crystal & system & functional & remark & result \\
\hline
a free-standing (101) film of 7 cation layers cut from polar orthorhombic (Pca21) HfO2 & polar axis c, bare & PBEsol on r2SCAN+rVV10 geometries & not checked against measurements; includes the effect of the field from its faces' net charge; it may have no barrier to the lower form; only metastable & surface excess energy per unit area relative to the parent crystal, averaged over both sides 1.937 J/m^2; excess energy over the monoclinic bulk crystal (space group P21/c) 688.6 meV per cation \\
a-Si3N4 (F: 4.3 nm⁻², NH: 4.3 nm⁻²) & reaction F* + BuSH → SBu* + HF (BuSH = butanethiol), in-plane cell area 1.16 nm² & r2SCAN+rVV10 & its edge-sharing tetrahedra may be unusually reactive; one patch of a glass that a learned potential made; the slab has a lower form & d(S–Si) of the new bond in the product 2.15 angstrom \\
a-In-Ga-O (cation ratio In:Ga = 1:2) & O atom (bonded to 2 In and 1 Ga at 1.85 to 2.09 Å), undefected host, quenched structure no. 2 & HSE06 on r2SCAN geometries & such values missed their lab check; a learned potential made the glass & C_Q (e²qQ/h) of ¹⁷O 6.62 MHz \\
the aqueous equilibrium [GeF2(OH)2(H2O)2] ⇌ [GeF2(OH)3]⁻ + H2O + H⁺ & - & LC-ωPBE-D3(BJ)/SMD//B3LYP-D4 with no outer waters and a literature proton hydration energy & the same calculation in ωB97M-V/SMD missed its lab check; the method's mean absolute error on like measurements is 4.1 log units & acid dissociation exponent at 25 °C -4.9 \\